Pb3STe2 in #164 / r²SCAN+rVV10 / calculated energy band gap: 0.83 eV